CoPt2O6 [P-31m, no. 162] / r2SCAN / V/N: 10.5 Å³/atom